the complex of SiBr3I with AlBrI2 formed when SiBr4 and AlI3 exchange ligands in the gas phase (singlet) was studied in ωB97X-D3(BJ), where its interatomic distance R(Si-Br) for the bond cleaved during the reaction equals 4.02 Å, its Si-Br Mayer bond order (bond broken by the reaction) equals 0.00, its interatomic distance R(Al-I) for the bond cleaved during the reaction equals 2.77 Å, its Al-I Mayer bond order (bond broken by the reaction) equals 0.48, its silicon–iodine distance for the bond that the reaction forms equals 2.45 Å and its Mayer bond order of the Si–I bond formed in the reaction equals 1.05. the complex of WH4Br with SiH3Br formed when WH3Br2 and SiH4 exchange ligands in the gas phase (doublet) was studied in ωB97X-D3(BJ), where its silicon–bromine distance for the bond that the reaction forms equals 2.29 Å and its Mayer bond order of the Si–Br bond formed in the reaction equals 0.96. the first transition state in the aqueous cleavage of the Si-Br bond of Si(SiH3)3-Br (a cluster model of silicon after a halogen's etch) by water (1 further explicit water, in pure water, associative path; at this point: Si-O forms) was studied in B3LYP-D4/C-PCM, where its r(Si–Br_leaving) equals 2.429 Å, its imaginary-mode frequency νi (magnitude) equals 68 cm⁻¹, its bond-forming Si–O distance equals 2.440 Å and its attack angle relative to the bond to the leaving group equals 177 degrees. the first transition state in the aqueous cleavage of the Si-Br bond of Si(SiH3)3-Br (a cluster model of silicon after a halogen's etch) by acid hydrolysis with H3O⁺ (6 further explicit waters, etchant at 1 mol/L, associative path; at this point: Si-O forms and 2 H transfers) was studied in B3LYP-D4/C-PCM, where its r(Si–Br_leaving) equals 2.335 Å, its imaginary-mode frequency νi (magnitude) equals 454 cm⁻¹, its bond-forming Si–O distance equals 2.958 Å and its attack angle relative to the bond to the leaving group equals 177 degrees.